crystal  case  functional  remark  overall free-energy barrier ΔG‡ (25 °C, largest climb from the reactants or any earlier minimum) [kJ mol⁻¹]  decadic logarithm of the Eyring–Polanyi rate per bond in s⁻¹ at 25 °C with the pre-formed etchant complex at 1 mol dm⁻³
the aqueous oxidation of the Si-H bond of Si(OSiH3)3-H (a cluster model of silicon's native oxide) by H2O2 with NH3  3 further explicit waters, etchant at 1 mol/L, its parts already together, multistep oxidation  ωB97M-V/SMD//B3LYP-D4  this method missed its lab check  91.0  -3.1